Simulation summary

near-interfacial Si DB (three back bonds to C) with added O in a stack of SiO$_2$ on {0001}-oriented 4H-SiC, 0.8 Å into the 4H-SiC from interface 1, the Si face, (0001), of 4H-SiC against SiO2 / TASK (remark: one site in one model; one charge is only metastable; a lower structure may be missing; the passivant also bonds to other atoms; the same calculation in HSE06 missed its lab check) / transition level above valence band of 4H-SiC (0/-1) -0.20 eV